{"compound": "amorphous 1:1:2 indium-gallium-zinc oxide", "system": "O atom (bonded to 2 Ga and 1 Zn; 2.77 Å from the defect) at an O vacancy (charge 0; the missing O was bonded to 1 Ga and 2 Zn; nearest metals Ga at 1.5 Å, Zn at 1.6 Å, Zn at 2.0 Å, Zn at 3.5 Å and Zn at 3.6 Å)", "method": "LAK on r2SCAN geometries", "remark": "such values missed their lab check; a learned potential made the glass", "¹⁷O NMR quadrupolar coupling parameter C_Q [MHz]": 5.66}
{"compound": "InGaZnO4 quenched into the amorphous state at 270 K ps⁻¹", "system": "O atom (bonded to 2 In and 1 Ga; 2.37 Å from the defect) at interstitial H (charge -1; as H on metal; nearest metals Ga at 1.6 Å, Ga at 2.3 Å, In at 2.5 Å, Ga at 3.0 Å and Ga at 3.2 Å)", "method": "HSE06 on r2SCAN geometries", "remark": "such values missed their lab check; a learned potential made the glass; usually not the lowest form at this charge", "¹⁷O NMR quadrupolar coupling parameter C_Q [MHz]": 5.23}
{"compound": "amorphous 2:2:1 indium-gallium-zinc oxide", "system": "O atom (neighbours Ga at 1.92 Å (which has 4 O), In at 2.15 Å (6 O), In at 2.36 Å (6 O), In at 2.39 Å (6 O); 2.35 Å from the defect) at interstitial H (charge -1; as H on metal; nearest metals Ga at 1.5 Å, Ga at 2.5 Å, In at 2.6 Å, In at 3.0 Å and In at 3.1 Å)", "method": "HSE06 on r2SCAN geometries", "remark": "such values missed their lab check; a learned potential made the glass; usually not the lowest form at this charge; includes a lasting rearrangement of the glass", "¹⁷O NMR quadrupolar coupling parameter C_Q [MHz]": 3.24, "quadrupole asymmetry parameter η": 0.71}
{"compound": "amorphous 2:1:3 indium-gallium-zinc oxide", "system": "O atom (neighbours Ga at 1.79 Å (which has 4 O), In at 2.15 Å (6 O), In at 2.16 Å (6 O); 3.67 Å from the defect) at an O vacancy (charge 0; the missing O was bonded to 1 In and 2 Zn; nearest metals In at 1.2 Å, Zn at 2.3 Å, Zn at 2.4 Å, In at 3.0 Å and Zn at 3.1 Å)", "method": "HSE06 on r2SCAN geometries", "remark": "such values missed their lab check; a learned potential made the glass; includes a lasting rearrangement of the glass", "¹⁷O NMR quadrupolar coupling parameter C_Q [MHz]": 4.40, "quadrupole asymmetry parameter η": 0.46}
{"compound": "amorphous In-Ga-Zn oxide (In:Ga:Zn = 2:1:1)", "system": "O atom (bonded to 3 In and 1 Zn at 1.96 to 2.32 Å), defect-free, quenched sample 6", "method": "LAK on r2SCAN geometries", "remark": "such values missed their lab check; a learned potential made the glass", "¹⁷O NMR quadrupolar coupling parameter C_Q [MHz]": 2.18}
{"compound": "amorphous In-Ga oxide (In:Ga = 1:1)", "system": "O atom (bonded to 1 In and 3 Ga; 2.46 Å from the defect) at an O vacancy (charge 0; the missing O was bonded to 1 In and 2 Ga; nearest metals Ga at 1.5 Å, Ga at 1.6 Å, In at 2.3 Å, In at 3.5 Å and Ga at 3.6 Å)", "method": "r2SCAN meta-GGA", "remark": "such values missed their lab check; a learned potential made the glass; includes a lasting rearrangement of the glass", "¹⁷O NMR quadrupolar coupling parameter C_Q [MHz]": 3.00, "quadrupole asymmetry parameter η": 0.43}
{"compound": "amorphous In-Ga-Zn oxide (In:Ga:Zn = 1:3:6)", "system": "O atom (bonded to 1 Ga and 3 Zn; 3.94 Å from the defect) at interstitial H (charge -1; as a hydroxyl; nearest metals Zn at 2.4 Å, Zn at 2.5 Å, Zn at 2.6 Å, Ga at 2.6 Å and Zn at 3.0 Å)", "method": "LAK on r2SCAN geometries", "remark": "such values missed their lab check; a learned potential made the glass; metals trap two of the electrons, and in HSE06 such forms are almost never as stable as charge +1; includes a lasting rearrangement of the glass", "¹⁷O NMR quadrupolar coupling parameter C_Q [MHz]": 1.44}
{"compound": "a-InZnO (In:Zn = 1:3)", "system": "O atom (bonded to 2 In and 2 Zn at 1.97 to 2.24 Å), defect-free, melt-quenched sample 4", "method": "r2SCAN meta-GGA", "remark": "such values missed their lab check; a learned potential made the glass", "¹⁷O NMR quadrupolar coupling parameter C_Q [MHz]": -2.25, "quadrupole asymmetry parameter η": 0.48}
{"compound": "amorphous 5:1:6 indium-gallium-zinc oxide", "system": "O atom (bonded to 4 In at 2.15 to 2.23 Å), defect-free, melt-quenched sample 2", "method": "LAK on r2SCAN geometries", "remark": "such values missed their lab check; a learned potential made the glass; the sign means little, as η is near 1", "¹⁷O NMR quadrupolar coupling parameter C_Q [MHz]": 1.26}
{"compound": "amorphous 4:2:3 indium-gallium-zinc oxide", "system": "O atom (bonded to 1 In, 1 Ga and 1 Zn; 2.89 Å from the defect) at interstitial H (charge -1; as H on metal; nearest metals In at 1.9 Å, In at 1.9 Å, Zn at 3.5 Å, Zn at 3.5 Å and In at 3.6 Å)", "method": "r2SCAN meta-GGA", "remark": "such values missed their lab check; a learned potential made the glass; usually not the lowest form at this charge; includes a lasting rearrangement of the glass", "¹⁷O NMR quadrupolar coupling parameter C_Q [MHz]": 3.42, "quadrupole asymmetry parameter η": 0.15}
{"compound": "amorphous 1:2:1 indium-gallium-zinc oxide", "system": "O atom (bonded to 3 In and 1 Ga at 1.88 to 2.22 Å), defect-free, melt-quenched sample 4", "method": "HSE06 on r2SCAN geometries", "remark": "such values missed their lab check; a learned potential made the glass; the sign means little, as η is near 1", "¹⁷O NMR quadrupolar coupling parameter C_Q [MHz]": -2.20}
{"compound": "amorphous 4:1:1 indium-gallium-zinc oxide", "system": "O atom (bonded to 2 In and 1 Ga; 2.48 Å from the defect) at an O vacancy holding one H (charge +1; as H on metal; the missing O was bonded to 2 In, 1 Ga and 1 Zn; nearest metals Ga at 2.0 Å, Zn at 2.2 Å, In at 2.4 Å, In at 2.6 Å and In at 2.8 Å)", "method": "LAK on r2SCAN geometries", "remark": "such values missed their lab check; a learned potential made the glass", "¹⁷O NMR quadrupolar coupling parameter C_Q [MHz]": 5.36}
{"compound": "amorphous 3:1:2 indium-gallium-zinc oxide", "system": "O atom (bonded to 2 In and 1 Ga; 2.56 Å from the defect) at an O vacancy holding two H (charge +2; as one H on metal and a hydroxyl; the missing O was bonded to 2 In, 1 Ga and 1 Zn; nearest metals In at 2.0 Å, In at 2.2 Å, Ga at 2.2 Å, Zn at 2.9 Å and Ga at 3.4 Å)", "method": "LAK on r2SCAN geometries", "remark": "such values missed their lab check; a learned potential made the glass", "¹⁷O NMR quadrupolar coupling parameter C_Q [MHz]": 5.09}
{"compound": "amorphous 5:1:3 indium-gallium-zinc oxide", "system": "O atom (bonded to 1 In, 1 Ga and 2 Zn at 1.86 to 2.43 Å), defect-free, melt-quenched sample 1", "method": "LAK on r2SCAN geometries", "remark": "such values missed their lab check; a learned potential made the glass", "¹⁷O NMR quadrupolar coupling parameter C_Q [MHz]": -2.69}
{"compound": "a-InGaO (In:Ga = 3:1)", "system": "O atom (bonded to 4 In; 3.39 Å from the defect) at an O vacancy (charge 0; the missing O was bonded to 3 In and 1 Ga; nearest metals In at 1.9 Å, In at 2.2 Å, In at 2.5 Å, Ga at 3.1 Å and Ga at 3.5 Å)", "method": "r2SCAN meta-GGA", "remark": "such values missed their lab check; a learned potential made the glass; it may ionize in a larger cell; includes a lasting rearrangement of the glass", "¹⁷O NMR quadrupolar coupling parameter C_Q [MHz]": -2.03, "quadrupole asymmetry parameter η": 0.48}
{"compound": "amorphous 10:1:1 indium-gallium-zinc oxide", "system": "O atom (bonded to 4 In at 2.11 to 2.26 Å), defect-free, melt-quenched sample 4", "method": "r2SCAN meta-GGA", "remark": "such values missed their lab check; a learned potential made the glass", "¹⁷O NMR quadrupolar coupling parameter C_Q [MHz]": 1.00, "quadrupole asymmetry parameter η": 0.12}
{"compound": "amorphous 1:4:1 indium-gallium-zinc oxide", "system": "O atom (bonded to 1 In and 3 Ga; to 1 In and 2 Ga without the defect; 3.01 Å from the defect) at an O vacancy holding one H (charge +1; as H on metal; the missing O was bonded to 3 Ga; nearest metals Ga at 1.8 Å, Ga at 2.3 Å, Ga at 2.8 Å, Ga at 3.0 Å and Ga at 3.1 Å)", "method": "r2SCAN meta-GGA", "remark": "such values missed their lab check; a learned potential made the glass", "¹⁷O NMR quadrupolar coupling parameter C_Q [MHz]": 4.96, "quadrupole asymmetry parameter η": 0.33}